HSE06 ΔSCF on r2SCAN geometries predicts that a defect pair of a Ca dopant on a Ga site and a Si dopant on a Ga site in β-Ga2O3 (C2/m, #12) (charge 0, on the Ga site with 6 O at 1.94 to 2.07 Å and the Ga site with 4 O at 1.84 to 1.87 Å, atom: Ca with 6 O at 2.20 to 2.30 Å, part of the defect) (remark: such values missed their lab check, which had only other elements) has a ΔEB(Ca 2p) relative to Ca_Ga (q = -1) of 0.58 eV.

PBEsol ΔSCF on r2SCAN geometries gives a defect pair of a Ca dopant on an Al site and a Ge dopant on an Al site in sapphire (Al2O3) (charge 0, atom: Ca with 6 O at 2.07 to 2.33 Å, part of the defect) (remark: such values missed their lab check, which had only other elements) a ΔEB(Ca 2p) relative to Ca_Al (q = -1) of 0.55 eV.

PBEsol ΔSCF on r2SCAN geometries predicts that Ca on Al's site next to Si on Al's site in wurtzite AlN (P63mc) (charge 0, atom: Ca with 5 N at 2.18 to 2.95 Å, part of the defect) (remark: such values missed their lab check, which had only other elements) has a ΔEB(Ca 2p) relative to Ca_Al (q = -1) of 0.58 eV.